Computed values

## ordered Al0.25In0.75As [P-43m]
SevenNet-l3i5 (machine-learned potential) results
formation energy: -0.30 eV/atom

## GaScSe2Te [R3m]
PET-OMat-S (machine-learned potential) results
remark: doubtful: it includes the strain energy of another functional's geometry
formation energy: -0.89 eV/atom

## rubidium indium chromium fluoride Rb2InCrF6 [Fm-3m]
PBE+U results
formation energy: -2.86 eV/atom

## cadmium scandium tin oxide CdSc2SnO6 [P-6m2]
MACE-MPA-0 (machine-learned potential) results
formation energy: -2.33 eV/atom

## Nb-Mo compound NbMo2 [P-3m1]
MACE-MPA-0 (machine-learned potential) results
formation energy: 0.30 eV/atom

## In2SbAsSe3Te3, two-dimensional (2D) nanosheet
r²SCAN results
remark: doubtful: it includes the strain energy of another functional's geometry
formation energy: -0.26 eV/atom

## ZnMn6GeC2 [P4/mmm]
GGA-PBEsol results
formation energy: -0.11 eV/atom

## copper indium gold sulfide Cu6InAuS4 [R-3]
GGA-PBE results
remark: doubtful: it includes the strain energy of another functional's geometry
formation energy: 0.07 eV/atom